Relaxed structures from a DFT study of MoF6 adsorbed on bare GaN(10-10)

They can include metastable forms and reference structures, such as a clean host or a free molecule. Learned potentials proposed many of the starting structures, and made any amorphous part.

A slab (F6Ga48MoN48), relaxed in r2SCAN+rVV10 with the first 48 atoms held:
103
Lattice="10.8451 0 0 -4.9375 9.0948 0 0 0 30" pbc="T T F"
N 8.517 0.959 5
N 0.464 2.475 5
N 3.256 3.991 5
N 6.048 5.507 5
N -2.005 7.022 5
N 0.787 8.538 5
Ga 1.319 0.9 5.248
Ga 4.111 2.416 5.248
Ga 6.903 3.932 5.249
Ga -1.15 5.448 5.248
Ga 1.642 6.963 5.248
Ga 4.434 8.479 5.248
Ga 6.825 0.746 5.797
Ga -1.228 2.262 5.797
Ga 1.564 3.777 5.797
Ga 4.356 5.293 5.797
Ga -3.697 6.809 5.797
Ga -0.904 8.325 5.797
N 3.105 0.939 5.881
N 5.897 2.455 5.882
N -2.155 3.97 5.882
N 0.637 5.486 5.881
N 3.429 7.002 5.881
N -4.624 8.518 5.881
N 7.118 0.207 7.729
N -0.935 1.723 7.729
N 1.857 3.238 7.729
N 4.649 4.754 7.729
N -3.404 6.27 7.729
N -0.612 7.786 7.729
Ga -0.011 0.02 7.779
Ga 2.781 1.536 7.779
Ga 5.574 3.052 7.779
Ga -2.48 4.567 7.779
Ga 0.313 6.083 7.779
Ga 3.105 7.599 7.779
N 1.699 0.199 8.649
Ga 8.215 1.515 8.622
N 4.491 1.715 8.649
Ga 0.163 3.03 8.622
N 7.283 3.232 8.65
Ga 2.955 4.546 8.622
N -0.769 4.747 8.649
Ga 5.747 6.062 8.622
N 2.023 6.262 8.649
Ga -2.306 7.577 8.622
N 4.815 7.778 8.649
Ga 0.486 9.093 8.622
Ga 1.396 0.762 10.508
N 8.52 0.957 10.47
Ga 4.185 2.274 10.505
N 0.455 2.475 10.489
Ga 6.973 3.8 10.489
N 3.257 3.987 10.487
Ga -1.067 5.309 10.5
N 6.048 5.507 10.476
Ga 1.722 6.825 10.502
N -2.008 7.018 10.485
Ga 4.514 8.337 10.504
N 0.787 8.542 10.478
Ga 6.829 0.764 11.36
N 3.094 0.969 11.399
Ga 9.596 2.263 11.38
N 5.908 2.485 11.408
Ga 1.542 3.804 11.367
N 8.662 3.976 11.397
Ga 4.343 5.335 11.361
N 0.627 5.512 11.383
Ga 7.115 6.849 11.361
N 3.417 7.028 11.385
Ga -0.921 8.36 11.354
N -4.64 8.552 11.394
N 7.143 0.179 13.209
Ga -2.396 4.627 13.222
N 4.665 4.732 13.23
N 7.441 6.25 13.229
N -0.587 7.767 13.249
Ga 2.791 1.499 13.337
N 9.899 1.685 13.259
Ga 5.505 3.015 13.253
N 1.849 3.2 13.275
Ga 0.354 6.067 13.306
Ga 3.149 7.553 13.316
Ga 5.917 9.057 13.333
Ga 5.382 0.129 13.898
Ga 0.053 3.15 13.943
Ga 2.879 4.673 13.888
Ga -2.374 7.707 13.887
N 1.707 0.187 14.12
Ga 8.223 1.452 14.12
N 4.507 1.704 14.104
N -0.757 4.767 14.065
Ga 5.693 6.152 14.068
N 2.037 6.257 14.105
N 4.821 7.768 14.13
N 7.304 3.255 14.209
F 6.174 5.179 15.674
F 7.299 1.292 15.782
F 9.188 2.734 15.803
Mo 7.345 3.473 16.082
F 5.621 3.037 16.497
F -2.51 4.946 16.514
F 7.723 2.781 17.758
